Calculated properties

Compound; Case; Theory; Remark; Lower limit of log10 of the uptake rate on Cu(111) over that on SiO2 (150 °C); Lower limit of log10 of the uptake rate on Cu(111) over that on SiO2 (250 °C); Upper limit of log10 of the uptake rate on Cu(111) over that on SiO2 (150 °C); Upper limit of log10 of the uptake rate on Cu(111) over that on SiO2 (250 °C)
bare Cu(111) versus amorphous SiO2 with 4.1 OH per nm²; "initial uptake of trimethylaluminium after the inhibitor bis(dimethylamino)dimethylsilane (100 Pa; a layer with a one-molecule gap in each cell wherever it stays), precursor at 10 Pa"; transition-state theory on rev-vdW-DF2//r2SCAN+rVV10 (no better than guessing on published processes); "this method missed its lab check on sticking probabilities; first steps on ideal surfaces, not a film's selectivity; one patch of a glass that a learned potential made; the limits are for a further step that takes 1 s or no time; the slab has a lower form; this approach missed its lab check on selectivity; uptake on Cu(111) may be too high; uptake on SiO2 may be too high"; -5.8; -4.7; 1.8; 2.2